Calculated properties

Q³ α-cristobalite SiO$_{2}$(101) surface (4.9 SiOH nm⁻²), band of the bend of OH bonded to Si (mixed with the Si-O stretch of OH bonded to Si; motion of the slab's own bonds; the lower in wavenumber of 2 such; one mode per cell) at the reacting site before the step O-MoCl4* + BEt3 → O-MoEtCl3* + BEt2Cl (earlier: MoCl5 binds at O-H and loses Cl as HCl), 1.6 nm² cell; rev-vdW-DF2 (remark: not checked against measurements); integrated IR absorption intensity per cell, polarised along the surface normal 0.9 km/mol